Calculated properties

| crystal | space group | system | theory | result |
|---|---|---|---|---|
| Bi2InMg | P4/mmm, No. 123 | - | r2SCAN+rVV10 | K0 44 GPa |
| YGe2TaO8 | I-4m2, No. 119 | - | r²SCAN | splitting of the top two valence bands 0.04 eV |
| IrNi4Ti5 | P4/mmm, No. 123 | - | r²SCAN | color coordinate L* 71; a* coordinate in CIELAB color space -1; CIE 1976 b* coordinate -9; C* value in CIELAB color space 9 |
| Ni2MgO3 | P-3m1, No. 164 | - | r2SCAN+U | average QTAIM atomic volume of Mg 4.4 Å³; average QTAIM atomic volume of Ni 8.4 Å³; average QTAIM atomic volume of O 11.3 Å³ |
| ordered CuSe0.5S0.5 | P-4m2, No. 115 | - | r²SCAN | shortest Cu–S distance 2.23 angstrom; shortest Cu–Se distance 2.36 angstrom |
| PtRh2Y4 | R-3m, No. 166 | - | r²SCAN | reflectance at 450 nm 40 %; reflectance at 550 nm 55 %; reflectance at 633 nm 56 %; reflectance at 650 nm 55 % |
| Y6PSe5 | C2/m, No. 12 | - | r²SCAN | abs. cross section per particle volume (small sphere in water, 400–700 nm) 36 μm²/μm³; abs. cross section per particle volume (small sphere in water, 700–1350 nm) 9.3 μm²/μm³ |
| NaTaVO5 | C2/c | - | r2SCAN+U | abs(CQ) for Ta 1256 MHz; highest pure quadrupole resonance frequency of tantalum 268 MHz; main component Vzz of the EFG tensor at V -4.67 ×10²¹ V/m²; V-site field-gradient asymmetry parameter 0.12; abs(CQ) for V 5.88 MHz; highest pure quadrupole resonance frequency of vanadium 1.26 MHz |
| SrLaIrO6 | P-31c | - | r²SCAN | Ir local moment 0.77 μB; O local moment 0.12 μB |
| RhMgP | Pnma, No. 62 | - | r²SCAN | bulk resistivity times mean free path along the axis where the product is largest 25.0 ×10⁻¹⁶ Ω m² |
| ordered TiGe0.25Si1.75 | P-1, No. 2 | - | r²SCAN | K0 132 GPa |
| Bi2MnEr6 | P-62m, No. 189 | - | r2SCAN+rVV10 | shear modulus μ 36.0 GPa; Young's modulus E 90.3 GPa; Poisson's ratio 0.25; theoretical density 9.99 g/cm^3; bulk modulus of elasticity 60.2 GPa; A^U 0.39 |
| MnK4O4 | P-1, No. 2 | - | r2SCAN+U | main component Vzz of the EFG tensor at Mn 4.07 ×10²¹ V/m²; Mn-site field-gradient asymmetry parameter 0.64; abs(CQ) for Mn 32.5 MHz; highest pure quadrupole resonance frequency of manganese 9.12 MHz |
| Eu2Rb2SbAs | P4mm, No. 99 | - | r2SCAN+rVV10 | magnitude of the Eu spin magnetic moment with spin-orbit coupling 6.84 μB; net μ_spin (SOC) 13.96 μB per formula unit |
| CaCN2 | P21/c, No. 14 | - | r²SCAN | effective mass of holes at 4° to the a-axis 3.0 m_0; hole eff. mass (b direction) 3.8 m_0; hole effective mass at 4° from the c* axis 15 m_0 |
| TiLi2Cl6 | R-3, No. 148 | - | r2SCAN+rVV10 | CBM effective mass 6.90 m_0 |
| SnHfAg2 | P4/mmm, No. 123 | 119Sn Mössbauer spectrum | r²SCAN | δ(Sn) relative to CaSnO3 or SnO2 1.85 mm/s; Sn Mössbauer ΔEQ -2.30 mm/s; main component Vzz of the EFG tensor at Sn 27.7 ×10²¹ V/m²; Sn-site field-gradient asymmetry parameter 0.00 |
| VMn3O8 | Cmc21, No. 36 | - | r2SCAN+U | theoretical derivative of the smallest direct gap with respect to ln V -0.31 eV; d ln M/d ln V 0.52; bulk modulus of elasticity 151 GPa |
| Sn4Pd4Y3 | Immm, No. 71 | - | r²SCAN | reflectance at 450 nm 41 %; reflectance at 550 nm 49 %; reflectance at 633 nm 52 %; reflectance at 650 nm 53 % |
| AlSr2S8O28 | P21/c, No. 14 | - | r²SCAN | average QTAIM atomic volume of Sr 16.8 Å³; average QTAIM atomic volume of Al 3.1 Å³; average QTAIM atomic volume of S 3.7 Å³; average QTAIM atomic volume of O 16.1 Å³ |
| MgCuCl4 | P21/c, No. 14 | - | r2SCAN+rVV10 | net magnetization 0.0 μ_B/atom |
| SnRb6Cl8 | R-3, No. 148 | - | r²SCAN | r²SCAN energy gap without spin-orbit interaction 4.18 eV |
| Rb3Bi2ScS6 | C2/m | - | r2SCAN+rVV10 | main component Vzz of the EFG tensor at Bi -0.92 ×10²¹ V/m²; Bi-site field-gradient asymmetry parameter 0.17; abs(CQ) for Bi 9.38 MHz; highest pure quadrupole resonance frequency of bismuth 1.56 MHz; main component Vzz of the EFG tensor at Sc 0.76 ×10²¹ V/m²; Sc-site field-gradient asymmetry parameter 0.30 |
| Cu4ZrSc2Si4 | Immm, No. 71 | - | r²SCAN | mean Bader effective charge QB of Sc 1.56 e; mean Bader effective charge QB of Zr 1.54 e; mean Bader effective charge QB of Cu -0.39 e; mean Bader effective charge QB of Si -0.77 e |
| InMgLa2N | P4/mmm, No. 123 | - | r²SCAN | unscreened plasma energy of the conduction electrons 2.15 eV; lowest principal unscreened plasma frequency 2.07 eV; lowest volume plasmon energy Ep 10.20 eV; solar absorptance αs (opaque) 50 %; daylight transmittance of a 10 nm film 28 %; width of the photon-energy range with hyperbolic dispersion 0.00 eV |
| Fe3Sn2Ge | P6/mmm | - | r²SCAN | shear modulus μ 54.2 GPa; Young's modulus E 138 GPa; Poisson's ratio 0.28; theoretical density 7.63 g/cm^3; bulk modulus of elasticity 102 GPa; A^U 0.27 |
| Ca2La2Rh | P4/mmm | - | r²SCAN | Re(ε) at 633 nm -6.4; imaginary part of the relative permittivity at 633 nm 15 |
| C30H18N4 | P-1, No. 2 | - | r2SCAN with spin–orbit coupling | SOC-induced valence-band spin splitting 0.00 meV; linear spin-splitting coefficient for holes 0.00 eV Å; SOC-induced conduction-band spin splitting 0.00 meV; conduction-band spin-splitting coefficient α 0.00 eV Å |
| PdPtGa4 | P4/mmm | - | r²SCAN | density of states at the Fermi level 0.35 per eV per atom |
| RhZrSc | Cmcm, No. 63 | - | r²SCAN | Im ε_inter at ħω = 0.5 eV 67; Im ε_inter at ħω = 0.75 eV 53; Im ε_inter at ħω = 1 eV 39; Im ε_inter at ħω = 1.25 eV 37; Im ε_inter at ħω = 1.5 eV 31; Im ε_inter at ħω = 2 eV 20 |
| Sn4O9P2 | P21/c, No. 14 | - | r2SCAN shifted to the HSE06 gap | direct absorption onset at α = 1 μm⁻¹ 4.19 eV; theoretical absorption edge offset above Eg 0.07 eV; direct absorption onset at α = 10 μm⁻¹ 4.34 eV; α at 589 nm (direct transitions only) 0.00 per μm; ideal solar cell efficiency η (thickness L = 0.5 μm, direct absorption) 0.0 % |
| LiBBr4 | P-42c, No. 112 | - | r2SCAN+rVV10 | CBM effective mass 1.20 m_0 |